{"compound": "sinoite (Si2N2O)", "system": "vacancy–O defect pair (V_Si–O_N), charge -3, C1 symmetry, atom: the defect's O, with 2 Si as neighbours", "method": "r2SCAN", "Si-O-Si angle [deg]": 163}
{"compound": "quartz (SiO2)", "space_group": "P3221, No. 154", "system": "O–H defect pair (O_i–H_i), charge -1, C1 symmetry, atom: the defect's O, with 2 Si as neighbours", "method": "r2SCAN", "Si-O-Si angle [deg]": 134}